{"formula": "D03 Fe3Co", "sg": "Fm-3m", "xc": "r2SCAN meta-GGA", "net magnetization [μB/atom]": 2.4, "lab value": "Fe3Co (phase not stated): saturation moment per atom = 2.5 μB (approximate peak value of Fe-Co alloys near this composition)"}
{"formula": "rhombohedral LaAlO3(10-14) surface", "sg": "R-3c", "xc": "r2SCAN meta-GGA", "ionisation energy [eV]": 6.4}
{"formula": "Bi2OS2", "sg": "P4/nmm", "xc": "r2SCAN with spin-orbit coupling", "E_inv (r2SCAN, negative for inverted bands) [eV]": 2.30}
{"formula": "Pb3Rh2Se3(10-11) surface", "sg": "R-3", "xc": "r2SCAN+rVV10", "γ_surf [J/m²]": 0.8}
{"formula": "AlNOF4", "sg": "P21", "xc": "HSE06+D3", "net magnetization [μB/atom]": 0.0}
{"formula": "ZrTa2N", "sg": "P4/nmm", "xc": "the bands' velocities (r2SCAN, with PBEsol's spin-orbit correction)", "unscreened plasma frequency (r2SCAN, spin-orbit corrected where applicable) [eV]": 4.22}
{"formula": "Ca3Mg5Zn10", "sg": "Cc", "case": "(100) surface", "xc": "r2SCAN meta-GGA", "γ_surf [J/m²]": 0.9}
{"formula": "Na3C4S", "sg": "Immm", "xc": "linear response in r2SCAN", "electron-phonon interaction constant λ": 0.71}